First-principles data

We ran DFT-PBEsol on Ti2CuIn in P4/mmm, tetragonal (on the lattice of Ti2PdIn) and found that its mean distance to the nearest neighbour is 2.792 Å and its mean distance from the Cu site to its 12 nearest neighbours is 2.864 Å.